Simulation summary

m-ZrO2, C–Cl complex (C_O–Cl_O), charge -2, spin 1/2, on the O site with 4 Zr at a mean 2.21 Å and the O site with 3 Zr at a mean 2.09 Å, about C1 symmetry, nucleus: Zr with 7 O at 2.06 to 2.28 Å, 3.11 Å from the atom with the most spin / DD-PBE0 on HSE06 geometries (remark: not checked against measurements; the sign means little, as η is near 1) / quadrupolar coupling constant of ⁹¹Zr: 7.31 MHz